DFT results

HSE06 run on YIn6 (P4/nbm), (100) surface, 9.8 Å film finished: electronic DOS in a window of about ±0.2 eV centered on the Fermi energy = 0.409 states/eV per atom
r2SCAN run on Al2 As1 P1 (P-6m2), (11-20) surface, 9.1 Å film finished: CBM depth below vacuum = 3.92 eV
r2SCAN run on MgTaRuIr (F-43m), Al substituting for Mg, 1 in 8 finished: a-axis length = 6.227 Å, average distance from the dopant site to its 8 nearest neighbors = 2.670 Å, relative variation of the volume per atom = -0.361 %
MACE-MPA-0+D3(BJ) (machine-learned potential) run on Ge1 Hf3 O8 (P2/m), neutral antisite germanium on the hafnium sublattice (Ge_Hf) (site 2 of 2), 24-atom cell, from the pure elements finished: ΔEf = 6.29 eV
LDA run on AlNi3Te4Br4 (P1) finished: theoretical bandgap energy = 0.00 eV
optB88-vdW run on tantalum tungsten molybdenum selenide TaWMo2Se8 (Cm), neutral vacant selenium site (Va_Se) (site 8 of 8), 24-atom cell, from the pure elements (remark: doubtful: it includes the strain energy of another functional's geometry) finished: ΔEf = 2.53 eV
PBEsol run on Mn-Fe-Co compound Mn2FeCo (R3m), (11-20) surface, 6.1 Å film (remark: doubtful: the cells may be in different spin or electronic states, so their differences needn't come from the stated change) finished: electronic DOS in a window of about ±0.2 eV centered on the Fermi energy = 1.265 states/eV per atom, DOS spin polarization near EF = -4.46 %
r2SCAN run on V3WCr (C2/m), (110) surface, 8.7 Å film finished: γ_surf = 3.21 J/m^2
r2SCAN run on ZrTaC2 (P4/nmm), (100) surface, 4.8 Å film finished: ⟨dNN⟩ = 2.192 Å, height difference between the highest and lowest nuclei in the film = 3.291 Å, shortest interatomic distance d_min = 2.113 Å
PBEsol+SOC run on Zr-Fe-In compound Zr2FeIn (P4/mmm), (110) surface, 6.7 Å film (remark: doubtful) finished: total magnetic moment per atom = 0.05 μB per atom
LDA run on Pt-Au compound PtAu3 (R-3m), (11-20) surface, 7.1 Å film (remark: doubtful: it includes the strain energy of another functional's geometry) finished: γ_surf = 1.97 J/m^2
r2SCAN run on Ba3Ga2Al3 (P63/mmc), Li substituting for Ga, 1 in 8 finished: a-axis length = 5.986 Å, lattice parameter c = 14.69 Å, average distance from the dopant site to its 3 nearest neighbors = 2.689 Å, relative variation of the volume per atom = 1.049 %
r2SCAN run on Ti2RhNiSb2 (R3m), (11-20) surface, 8.4 Å film finished: ionization potential = 4.30 eV
r2SCAN run on orthorhombic SZO (Pnma), indium-for-strontium substitution (In_Sr), 1 in 8 finished: a-axis length = 5.837 Å, unit-cell parameter b = 8.216 Å, lattice parameter c = 5.789 Å, average distance from the dopant site to its 8 nearest neighbors = 2.748 Å, relative variation of the volume per atom = -0.040 %
PBEsol run on La8 Sb5 Si1 (I-4), neutral vacant lanthanum site (Va_La) (3-fold site), 28-atom cell finished: electronic DOS in a window of about ±0.4 eV centered on the Fermi energy = 0.788 states/eV per atom
rVV10 run on S1 Se1 Te2 Zr2 (Cm) finished: cell volume per atom = 28.5 Å^3/atom